Relaxed structures from a DFT study of an As vacancy near the interface of pseudomorphic In0.5Al0.5As on In0.5Ga0.5As(001)

They can include metastable forms and reference structures, such as a clean host or a free molecule. Learned potentials proposed many of the starting structures, and made any amorphous part.

A periodic cell (Al24As95Ga24In48, charge -2, net moment 1 μB), relaxed in HSE06:
191
Lattice="11.8138 0 0 0 11.8138 0 0 0 35.1779" pbc="T T T"
As 4.325 1.45 0.701
As 10.231 1.452 0.698
As 1.61 4.428 0.699
As 7.517 4.428 0.701
As 4.324 7.356 0.696
As 10.231 7.359 0.7
As 1.611 10.333 0.701
As 7.517 10.335 0.699
Ga 2.965 2.933 2.174
Ga 8.874 2.933 2.173
In 0.012 5.887 2.188
In 5.918 5.889 2.188
Ga 2.969 8.835 2.173
Ga 8.873 8.842 2.174
In 0.012 11.796 2.186
In 5.92 11.792 2.19
As 1.608 1.456 3.646
As 7.517 1.457 3.645
As 4.336 4.394 3.645
As 10.244 4.393 3.646
As 1.61 7.361 3.646
As 7.513 7.366 3.645
As 4.342 10.29 3.645
As 10.243 10.303 3.644
In 0.018 2.92 5.143
In 5.924 2.92 5.137
Ga 2.972 5.871 5.123
Ga 8.877 5.875 5.114
In 0.02 8.83 5.135
Ga 2.973 11.77 5.109
Ga 8.88 11.782 5.122
In 5.929 8.823 5.153
As 4.346 1.408 6.575
As 10.251 1.425 6.597
As 1.618 4.393 6.596
As 7.519 4.402 6.585
As 4.34 7.326 6.6
As 10.247 7.337 6.581
As 1.614 10.306 6.588
As 7.528 10.31 6.598
Ga 2.982 2.876 8.055
Ga 8.878 2.912 8.063
In 5.925 5.846 8.101
In 0.022 5.871 8.078
Ga 2.977 8.818 8.07
Ga 8.9 8.819 8.073
In 0.025 11.763 8.098
In 5.931 11.767 8.096
As 1.63 1.419 9.549
As 7.527 1.44 9.54
As 4.358 4.303 9.527
As 10.251 4.376 9.521
As 1.615 7.343 9.531
As 7.515 7.358 9.521
As 4.338 10.283 9.54
As 10.274 10.267 9.56
In 0.023 2.897 11.014
Ga 2.987 5.809 10.953
Ga 8.882 5.87 10.984
In 5.923 8.808 11.041
Ga 8.885 11.76 11.015
In 5.928 2.85 11.09
In 0.085 8.829 11.086
Ga 2.981 11.743 11.061
As 4.338 7.245 12.399
As 10.27 1.409 12.478
As 1.615 4.379 12.454
As 7.531 4.398 12.459
As 10.229 7.344 12.451
As 7.494 10.325 12.481
As 4.37 1.337 12.578
As 1.726 10.239 12.579
Ga 2.989 2.912 13.943
Ga 8.894 2.925 13.922
In 11.795 5.843 13.914
Ga 8.82 8.799 13.936
In 5.99 5.925 13.953
In 0.074 11.751 13.962
Ga 3.189 8.704 14.079
In 5.91 11.643 14.189
As 1.531 7.334 15.348
As 1.678 1.417 15.429
As 7.523 1.502 15.396
As 10.19 4.431 15.391
As 4.32 4.454 15.373
As 10.198 10.333 15.368
As 7.3 7.603 15.463
In 4.912 9.559 16.037
In 0.018 2.942 16.833
In 5.911 2.986 16.84
Ga 2.937 5.962 16.835
Ga 8.767 6.035 16.767
In 0.001 8.876 16.814
Ga 3.162 11.771 16.915
Ga 8.794 11.775 16.883
As 4.327 7.635 18.061
As 7.277 10.221 18.067
As 10.189 1.503 18.289
As 1.58 4.466 18.297
As 7.485 4.517 18.278
As 10.181 7.436 18.282
As 1.568 10.389 18.296
As 4.346 1.564 18.387
In 5.869 6.11 19.595
Al 8.752 8.969 19.627
Al 8.841 3.014 19.721
In 11.781 5.957 19.726
Al 2.94 8.889 19.686
In 5.982 11.793 19.69
In 11.789 0.056 19.754
Al 2.951 3.039 19.771
As 1.595 1.533 21.219
As 7.498 1.529 21.198
As 10.197 4.471 21.211
As 4.322 4.577 21.156
As 1.581 7.437 21.193
As 7.49 7.463 21.175
As 4.295 10.381 21.178
As 10.157 10.374 21.176
Al 2.954 0.035 22.643
Al 8.847 0.052 22.649
In 5.887 3.036 22.607
Al 2.94 5.973 22.65
Al 8.829 5.964 22.631
In 5.883 8.914 22.644
In 11.779 8.915 22.629
In 11.799 2.998 22.67
As 4.306 1.533 24.107
As 10.206 1.508 24.143
As 1.597 4.483 24.131
As 7.493 4.479 24.123
As 4.299 7.429 24.14
As 10.198 7.421 24.122
As 1.584 10.379 24.121
As 7.493 10.385 24.13
In 11.809 0.032 25.597
In 5.896 0.052 25.581
Al 2.948 2.991 25.577
Al 8.847 2.994 25.579
In 5.896 5.944 25.593
In 11.8 5.95 25.587
Al 2.938 8.902 25.583
Al 8.847 8.899 25.578
As 1.6 1.514 27.065
As 7.503 1.516 27.067
As 4.304 4.451 27.068
As 10.21 4.455 27.063
As 1.593 7.421 27.067
As 7.502 7.42 27.066
As 4.303 10.37 27.059
As 10.21 10.357 27.067
Al 2.95 0.026 28.521
Al 8.856 0.024 28.519
In 5.902 2.978 28.539
In 11.809 2.979 28.532
Al 2.947 5.93 28.519
Al 8.855 5.932 28.52
In 5.899 8.89 28.53
In 11.807 8.884 28.539
As 4.31 1.484 30.006
As 10.217 1.484 30.001
As 1.601 4.453 30.003
As 7.509 4.455 30.004
As 4.309 7.393 30
As 10.215 7.389 30.005
As 1.602 10.362 30.003
As 7.508 10.361 30.002
In 0.001 0.011 31.48
In 5.908 0.01 31.481
Al 2.954 2.962 31.461
Al 8.862 2.963 31.46
In 0 5.916 31.48
In 5.907 5.919 31.478
Al 2.954 8.87 31.46
Al 8.86 8.87 31.46
As 1.608 1.486 32.942
As 7.515 1.487 32.941
As 4.316 4.421 32.94
As 10.222 4.421 32.941
As 1.607 7.394 32.941
As 7.514 7.394 32.941
As 4.315 10.328 32.941
As 10.223 10.328 32.94
In 0.006 2.949 34.424
In 5.913 2.949 34.425
Al 2.96 5.9 34.4
Al 8.867 5.902 34.402
In 0.006 8.856 34.424
In 5.913 8.856 34.424
Al 2.96 11.807 34.403
Al 8.867 11.809 34.401

A periodic cell (Al24As95Ga24In48, charge -1), relaxed in HSE06:
191
Lattice="11.8138 0 0 0 11.8138 0 0 0 35.1779" pbc="T T T"
As 4.325 1.447 0.702
As 10.23 1.45 0.697
As 1.61 4.425 0.698
As 7.517 4.424 0.7
As 4.324 7.353 0.695
As 10.231 7.356 0.7
As 1.611 10.33 0.701
As 7.517 10.332 0.698
Ga 2.964 2.931 2.171
Ga 8.873 2.93 2.171
In 0.012 5.884 2.186
In 5.917 5.885 2.183
Ga 2.969 8.832 2.171
Ga 8.873 8.839 2.17
In 0.01 11.793 2.182
In 5.919 11.788 2.188
As 1.605 1.454 3.642
As 7.516 1.453 3.645
As 4.334 4.393 3.643
As 10.243 4.391 3.645
As 1.609 7.358 3.646
As 7.513 7.362 3.641
As 4.341 10.287 3.646
As 10.242 10.302 3.642
In 0.016 2.917 5.136
In 5.921 2.917 5.129
Ga 2.971 5.868 5.118
Ga 8.874 5.873 5.109
In 0.019 8.829 5.128
In 5.93 8.817 5.146
Ga 2.968 11.769 5.102
Ga 8.879 11.779 5.117
As 4.341 1.407 6.57
As 10.25 1.423 6.596
As 1.618 4.388 6.594
As 7.515 4.399 6.582
As 4.34 7.324 6.599
As 10.244 7.338 6.577
As 1.609 10.307 6.587
As 7.528 10.304 6.595
Ga 2.98 2.873 8.048
Ga 8.873 2.908 8.051
In 5.92 5.838 8.094
In 0.02 5.871 8.061
Ga 2.977 8.822 8.058
Ga 8.903 8.82 8.068
In 0.021 11.761 8.095
In 5.92 11.757 8.079
As 7.516 1.429 9.524
As 4.355 4.294 9.531
As 10.251 4.374 9.508
As 1.613 7.346 9.516
As 7.51 7.358 9.513
As 4.331 10.285 9.544
As 1.635 1.41 9.553
As 10.272 10.27 9.57
Ga 2.985 5.819 10.929
In 0.023 2.894 10.991
Ga 8.882 5.87 10.954
In 5.926 8.813 11.028
Ga 8.861 11.757 11.004
In 5.912 2.813 11.077
In 0.108 8.839 11.075
Ga 2.982 11.745 11.073
As 1.608 4.39 12.434
As 7.536 4.372 12.415
As 4.322 7.261 12.389
As 10.236 7.35 12.421
As 10.261 1.412 12.456
As 7.447 10.36 12.496
As 4.383 1.309 12.619
As 1.755 10.223 12.609
Ga 8.888 2.923 13.899
Ga 3.018 2.951 13.897
In 5.962 5.868 13.864
In 11.795 5.858 13.891
Ga 8.831 8.827 13.857
In 0.03 11.708 13.91
Ga 3.228 8.683 14.157
In 5.856 11.581 14.32
As 1.545 1.526 15.34
As 7.372 7.498 15.343
As 7.525 1.505 15.371
As 4.31 4.468 15.37
As 10.155 4.473 15.361
As 1.526 7.319 15.361
As 10.166 10.332 15.356
In 5.327 9.217 15.977
In 5.936 3.011 16.789
In 11.748 3.02 16.844
Ga 8.775 6.013 16.803
In 11.775 8.857 16.769
Ga 2.926 5.956 16.852
Ga 8.784 11.797 16.868
Ga 2.7 0.379 17.13
As 4.344 7.608 18.073
As 7.298 10.219 18.071
As 10.184 1.497 18.292
As 1.574 4.458 18.307
As 7.473 4.508 18.294
As 10.183 7.434 18.291
As 1.558 10.367 18.266
As 4.377 1.587 18.381
In 5.866 6.096 19.628
Al 8.755 8.953 19.644
Al 8.838 3.003 19.731
In 11.784 5.955 19.743
Al 2.985 8.899 19.689
In 5.972 11.749 19.703
In 11.78 0.06 19.772
Al 2.943 3.045 19.794
As 1.594 1.527 21.224
As 7.481 1.516 21.185
As 10.196 4.463 21.211
As 4.324 4.562 21.169
As 1.592 7.452 21.174
As 7.491 7.456 21.186
As 4.295 10.375 21.198
As 10.164 10.361 21.175
Al 8.845 0.047 22.645
In 5.888 3.022 22.628
Al 2.938 5.976 22.649
Al 8.833 5.956 22.641
In 11.788 8.907 22.644
Al 2.95 0.035 22.663
In 11.796 2.998 22.683
In 5.891 8.902 22.668
As 4.306 1.524 24.117
As 10.203 1.5 24.138
As 1.597 4.485 24.127
As 7.494 4.473 24.124
As 4.297 7.419 24.142
As 10.203 7.413 24.121
As 1.583 10.376 24.128
As 7.498 10.385 24.13
In 5.9 0.045 25.596
In 11.805 0.029 25.607
Al 2.947 2.99 25.582
Al 8.848 2.987 25.584
In 5.896 5.936 25.603
In 11.802 5.945 25.6
Al 2.94 8.896 25.59
Al 8.851 8.894 25.581
As 1.599 1.513 27.063
As 7.504 1.513 27.07
As 4.304 4.445 27.069
As 10.211 4.447 27.063
As 1.594 7.418 27.07
As 7.504 7.417 27.063
As 4.305 10.362 27.06
As 10.21 10.35 27.069
Al 2.95 0.022 28.522
Al 8.857 0.019 28.524
In 5.902 2.974 28.547
In 11.809 2.975 28.541
Al 2.949 5.926 28.524
Al 8.856 5.927 28.521
In 5.902 8.884 28.537
In 11.808 8.88 28.547
As 4.309 1.478 30.005
As 10.218 1.479 30.002
As 1.602 4.451 30.004
As 7.51 4.453 30.003
As 4.311 7.387 30
As 10.215 7.384 30.004
As 1.604 10.36 30.002
As 7.509 10.358 30.003
In 0.002 0.007 31.484
In 5.908 0.006 31.484
Al 2.955 2.958 31.463
Al 8.862 2.96 31.461
In 0 5.913 31.484
In 5.908 5.915 31.483
Al 2.955 8.867 31.461
Al 8.861 8.866 31.462
As 1.609 1.483 32.943
As 7.515 1.484 32.94
As 4.316 4.417 32.94
As 10.222 4.418 32.941
As 1.608 7.391 32.939
As 7.515 7.391 32.941
As 4.315 10.324 32.941
As 10.223 10.324 32.94
In 0.006 2.946 34.424
In 5.913 2.945 34.425
Al 2.96 5.897 34.399
Al 8.867 5.898 34.402
In 0.007 8.852 34.425
In 5.913 8.853 34.424
Al 2.961 11.804 34.404
Al 8.867 11.805 34.4

A periodic cell (Al48As191Ga48In96, charge +3), relaxed in HSE06:
383
Lattice="11.8138 11.8138 0 -11.8138 11.8138 0 0 0 35.1779" pbc="T T T"
As -4.313 4.426 0.686
As 1.595 4.426 0.688
As -1.596 7.382 0.687
As 4.312 7.382 0.687
As -10.218 10.332 0.688
As -4.313 10.333 0.686
As 1.594 10.334 0.686
As 7.502 10.333 0.686
As -7.501 13.287 0.689
As -1.595 13.289 0.686
As 4.311 13.289 0.686
As 10.219 13.288 0.687
As -4.311 16.24 0.688
As 1.595 16.24 0.685
As -1.594 19.195 0.687
As 4.311 19.194 0.685
In -0.003 5.902 2.142
Ga 2.951 8.856 2.15
In -5.907 11.808 2.145
In -0.002 11.81 2.142
In 5.906 11.81 2.14
Ga 2.952 14.763 2.15
Ga 8.858 14.763 2.15
In -5.907 17.716 2.143
In 0.001 17.716 2.143
In 5.905 17.717 2.142
In 0 23.623 2.142
Ga -2.956 8.856 2.151
Ga -8.861 14.761 2.152
Ga -2.953 14.763 2.153
Ga -2.953 20.67 2.151
Ga 2.953 20.666 2.151
As -1.592 4.427 3.616
As 4.319 4.425 3.616
As -4.32 7.375 3.617
As 1.589 7.374 3.616
As -7.495 10.328 3.616
As -1.592 10.336 3.616
As 4.317 10.335 3.615
As 10.226 10.333 3.617
As -10.224 13.279 3.619
As -4.315 13.281 3.619
As 1.589 13.283 3.617
As 7.496 13.282 3.617
As -1.587 16.241 3.618
As 4.315 16.242 3.616
As -4.315 19.188 3.618
As 1.59 19.186 3.62
In -0.005 2.944 5.069
Ga -2.958 5.899 5.073
Ga 2.949 5.894 5.07
In -5.909 8.849 5.077
In -0.007 8.851 5.066
In 5.906 8.853 5.067
Ga -8.86 11.8 5.072
Ga -2.953 11.807 5.079
Ga 2.952 11.806 5.07
Ga 8.862 11.808 5.072
In -5.906 14.759 5.072
In 0 14.761 5.074
In 5.905 14.763 5.067
Ga -2.951 17.713 5.076
Ga 2.954 17.712 5.08
In 0 20.666 5.073
As -4.321 4.42 6.547
As 1.588 4.416 6.544
As -1.596 7.378 6.544
As 4.318 7.371 6.54
As -10.221 10.322 6.547
As -4.318 10.327 6.549
As 1.585 10.327 6.541
As 7.501 10.323 6.543
As -7.493 13.274 6.539
As 4.314 13.287 6.543
As 10.22 13.284 6.55
As -4.31 16.23 6.547
As -1.586 19.188 6.55
As -1.589 13.288 6.551
As 1.59 16.233 6.554
As 4.316 19.187 6.554
In -0.014 5.889 7.989
Ga -2.961 8.846 8.003
Ga 2.937 8.834 7.98
In -11.806 11.808 7.994
In -5.905 11.804 8.007
In 0 11.805 7.999
In 5.918 11.816 7.981
Ga -8.867 14.737 7.986
Ga -2.951 14.758 8.014
Ga 2.955 14.756 8.006
Ga 8.858 14.763 8.003
In -5.904 17.707 7.992
In 0.003 17.714 8.01
In 5.908 17.71 8.008
Ga -2.95 20.664 8
Ga 2.956 20.665 8.011
As 4.331 4.386 9.447
As 4.316 10.325 9.441
As -1.596 4.422 9.48
As -4.323 7.376 9.484
As 1.581 7.364 9.47
As -7.498 10.332 9.48
As -1.6 10.34 9.473
As 10.239 10.32 9.471
As -10.224 13.276 9.48
As -4.311 13.276 9.484
As 1.587 13.28 9.489
As 7.491 13.28 9.485
As -1.585 16.238 9.489
As 4.308 16.236 9.49
As -4.308 19.176 9.476
As 1.594 19.184 9.486
In -0.009 2.937 10.928
Ga 2.926 5.82 10.867
Ga -2.962 5.896 10.932
In -0.04 8.829 10.906
In -5.912 8.858 10.939
In 5.893 8.851 10.88
Ga -8.858 11.804 10.94
Ga 2.963 11.778 10.891
Ga 8.896 11.816 10.907
In -5.905 14.744 10.942
In 5.905 14.77 10.938
In 0.016 20.67 10.945
Ga -2.958 11.802 10.952
In 0.001 14.762 10.95
Ga -2.948 17.71 10.95
Ga 2.959 17.722 10.955
As 4.352 7.284 12.331
As -4.324 4.426 12.425
As 1.582 4.408 12.412
As -1.605 7.374 12.419
As -10.216 10.331 12.42
As -4.326 10.332 12.419
As 1.566 10.348 12.409
As 7.534 10.265 12.378
As -7.495 13.277 12.416
As -1.584 13.284 12.423
As 4.261 13.272 12.441
As 10.221 13.282 12.424
As -4.308 16.224 12.413
As 1.591 16.236 12.426
As -1.576 19.189 12.418
As 4.314 19.203 12.422
Ga 2.627 8.476 13.51
In 6.231 12.102 13.6
Ga -2.92 2.988 13.876
In -5.9 5.929 13.878
In -0.03 5.871 13.861
Ga -2.981 8.847 13.874
Ga -8.855 8.865 13.894
In -11.793 11.817 13.876
In -5.911 11.806 13.891
In -0.052 11.786 13.916
Ga -8.871 14.736 13.869
Ga -2.956 14.75 13.894
Ga 2.966 14.825 13.924
In -5.92 17.647 13.89
In 0.018 17.728 13.896
Ga -2.887 20.676 13.899
As 1.563 13.31 15.346
As -1.584 16.241 15.344
As -4.277 19.146 15.299
As -1.583 4.431 15.384
As 4.316 4.383 15.356
As -4.323 7.389 15.368
As 1.567 7.369 15.381
As -7.496 10.336 15.364
As -1.642 10.336 15.363
As 10.258 10.335 15.364
As -10.22 13.285 15.363
As -4.323 13.288 15.36
As 7.536 13.342 15.426
As 4.315 16.289 15.371
As 1.594 19.206 15.366
In 0.017 2.947 16.835
Ga 2.965 5.848 16.799
Ga -2.955 5.926 16.831
In -5.911 8.869 16.841
In -0.051 8.887 16.812
Ga -8.854 11.809 16.831
Ga -2.982 11.826 16.85
Ga 8.929 11.813 16.825
In 5.898 14.844 16.837
Ga -2.92 17.687 16.849
In -5.901 14.745 16.853
In -0.032 14.805 16.871
Ga 2.943 17.752 16.856
In 0.021 20.671 16.857
In 6.237 8.563 17.133
Ga 2.619 12.207 17.218
As 1.595 4.439 18.303
As -4.304 4.452 18.316
As -1.586 7.391 18.306
As 4.261 7.399 18.285
As -10.212 10.344 18.309
As -4.321 10.342 18.311
As 1.567 10.331 18.318
As -7.503 13.285 18.307
As -1.609 13.299 18.31
As 10.234 13.298 18.313
As -4.321 16.249 18.304
As 1.587 16.266 18.318
As -1.599 19.207 18.306
As 4.315 19.21 18.314
As 7.535 10.409 18.351
As 4.353 13.389 18.396
Al -2.948 2.964 19.77
In -5.905 5.931 19.789
In 0.002 5.913 19.78
Al -8.859 8.87 19.781
Al -2.956 8.871 19.769
Al 2.964 8.897 19.816
In -11.796 11.818 19.786
In -5.912 11.816 19.79
In -0.043 11.847 19.828
Al -8.855 14.768 19.765
Al -2.962 14.779 19.786
Al 2.931 14.848 19.847
In -5.908 17.716 19.796
In -0.009 17.738 19.8
Al -2.921 20.68 19.809
In 5.893 11.823 19.856
As -1.595 4.434 21.232
As 4.299 4.436 21.234
As -4.3 7.401 21.238
As 1.601 7.401 21.227
As -7.507 10.339 21.242
As -10.209 13.308 21.236
As -4.312 13.301 21.237
As 7.515 13.316 21.247
As -1.606 16.251 21.24
As -4.313 19.215 21.235
As 1.598 19.214 21.241
As -1.609 10.331 21.251
As 4.304 10.344 21.278
As 10.23 10.352 21.25
As 1.592 13.313 21.251
As 4.321 16.284 21.273
In 0.004 2.962 22.713
Al -2.95 5.916 22.702
Al 2.953 5.922 22.707
In -5.905 8.871 22.716
In 0.003 8.868 22.723
In 5.918 8.859 22.743
Al -8.858 11.824 22.705
Al -2.961 11.827 22.713
Al 2.939 11.838 22.732
Al 8.865 11.825 22.715
In -5.904 14.777 22.715
In -0.013 14.787 22.732
In 5.909 14.784 22.732
Al -2.956 17.728 22.711
Al 2.947 17.75 22.728
In 0.008 20.682 22.728
As -4.299 4.447 24.17
As 1.601 4.445 24.161
As -1.597 7.386 24.165
As 4.304 7.386 24.172
As -4.307 10.348 24.167
As 1.596 10.349 24.174
As -10.21 10.354 24.17
As 7.511 10.354 24.173
As -7.507 13.3 24.162
As -1.605 13.295 24.171
As 4.308 13.302 24.175
As 10.218 13.3 24.167
As -4.31 16.257 24.167
As 1.597 16.26 24.172
As -1.604 19.205 24.165
As 4.311 19.214 24.176
In 0.001 0.009 25.642
Al -2.951 2.963 25.636
Al 2.954 2.964 25.631
In -5.906 5.917 25.642
In 0.001 5.913 25.641
In 5.906 5.911 25.647
Al -8.86 8.875 25.64
Al -2.953 8.867 25.632
Al 2.953 8.869 25.64
Al 8.862 8.868 25.639
In -5.908 11.824 25.638
In -0.007 11.823 25.648
In 5.906 11.823 25.648
Al -2.958 14.776 25.637
Al 2.949 14.78 25.64
In -0.006 17.731 25.645
As -1.597 4.435 27.093
As 4.305 4.434 27.094
As -4.304 7.393 27.092
As 1.6 7.391 27.094
As -7.505 10.347 27.095
As -1.602 10.339 27.095
As 4.307 10.341 27.096
As 10.215 10.343 27.093
As -10.212 13.302 27.091
As -4.309 13.299 27.093
As 1.599 13.299 27.094
As 7.509 13.301 27.093
As -1.603 16.249 27.094
As 4.308 16.25 27.094
As -4.308 19.207 27.093
As 1.599 19.208 27.092
In 0.001 2.959 28.563
Al -2.953 5.912 28.558
Al 2.953 5.912 28.56
In -5.906 8.867 28.56
In -0.001 8.865 28.563
In 5.906 8.865 28.565
Al -8.861 11.822 28.558
Al -2.956 11.819 28.558
Al 2.951 11.819 28.56
Al 8.861 11.819 28.559
In -5.909 14.772 28.563
In -0.003 14.773 28.562
In 5.906 14.773 28.562
Al -2.956 17.726 28.56
Al 2.952 17.728 28.557
In 0 20.68 28.563
As -4.306 4.435 30.017
As 1.601 4.435 30.019
As -1.6 7.386 30.018
As 4.306 7.386 30.019
As -10.213 10.343 30.017
As -4.307 10.341 30.018
As 1.6 10.341 30.018
As 7.508 10.342 30.018
As -7.507 13.295 30.02
As -1.602 13.293 30.017
As 4.307 13.294 30.017
As 10.215 13.294 30.017
As -4.308 16.248 30.018
As 1.6 16.249 30.016
As -1.601 19.201 30.017
As 4.307 19.202 30.015
In 0 0.002 31.481
Al -2.954 2.956 31.481
Al 2.953 2.956 31.484
In -5.908 5.909 31.479
In -0.001 5.909 31.482
In 5.906 5.909 31.482
Al -8.861 8.863 31.48
Al -2.955 8.862 31.481
Al 2.952 8.862 31.482
Al 8.86 8.863 31.482
In -5.908 11.816 31.481
In -0.002 11.816 31.48
In 5.906 11.816 31.481
Al -2.955 14.769 31.481
Al 2.952 14.769 31.479
In -0.001 17.723 31.479
As -1.6 4.432 32.943
As 4.307 4.432 32.944
As -4.307 7.382 32.941
As 1.6 7.383 32.943
As -7.507 10.339 32.942
As -1.601 10.339 32.942
As 4.307 10.339 32.942
As 10.214 10.339 32.942
As -10.213 13.289 32.944
As -4.307 13.29 32.942
As 1.6 13.29 32.941
As 7.507 13.29 32.941
As -1.6 16.246 32.941
As 4.307 16.246 32.939
As -4.306 19.197 32.942
As 1.6 19.197 32.94
In -0.001 2.952 34.4
Al -2.955 5.906 34.404
Al 2.952 5.906 34.406
In -5.909 8.859 34.398
In -0.002 8.859 34.399
In 5.906 8.86 34.398
Al -8.861 11.812 34.406
Al -2.955 11.813 34.404
Al 2.952 11.813 34.404
Al 8.86 11.813 34.404
In -5.908 14.765 34.401
In -0.002 14.766 34.397
In 5.905 14.766 34.397
Al -2.954 17.72 34.405
Al 2.952 17.719 34.402
In 0 20.673 34.398
